Simulation summary

BH3/Ir(111), clean surface, coverage 0.98 per nm², intact by r2SCAN+rVV10 (remark: at best metastable, as a reacted form is lower in r2SCAN+rVV10) => shortest B_ads–Ir_surf bond distance 2.12 Å, shortest H_ads–Ir_surf bond distance 1.80 Å, largest change in B-H bond length on adsorption 0.152 Å
B2 adsorbed on Al/Ir-terminated IrAl(110) by rev-vdW-DF2 => smallest bond length between B of the adsorbate and Ir of the surface 2.04 Å, smallest bond length between B of the adsorbate and Al of the surface 2.06 Å, adsorbate B–B bond length 1.70 Å